DFT results

| Crystal | Symmetry | Theory | Result |
|---|---|---|---|
| (C8H14N2)Br2 | P-1, #2 | r2SCAN+rVV10 shifted to the HSE06 gap | refractive index at 589 nm (at 35° from a) 1.65; refractive index at 589 nm (at 17° from b) 1.86; refractive index at 589 nm (at 31° from c) 1.91 |
| Ca2AcPaP4 | P2/m, #10 | r2SCAN+rVV10 shifted to the HSE06 gap | calculated onset above band gap 0.29 eV; onset of direct absorption at 10 per μm 1.56 eV; direct absorption at 589 nm 32 per μm; efficiency of an ideal solar cell 0.5 μm thick by direct absorption 19.1 % |
| Zr4Ti2C3Sb3 | C2/c | r²SCAN | states at the Fermi level per eV per atom of its element (Zr 4d) 0.60; states at the Fermi level per eV per atom of its element (Ti 3d) 0.90; states at the Fermi level per eV per atom of its element (C 2p) 0.084; states at the Fermi level per eV per atom of its element (Sb 5s) 0.024; states at the Fermi level per eV per atom of its element (Sb 5p) 0.54 |
| CsHoS2 | P63/mmc, #194 | r2SCAN+rVV10 | mean Bader basin volume (Cs) 34.4 Å³; mean Bader basin volume (Ho) 15.4 Å³; mean Bader basin volume (S) 31.4 Å³ |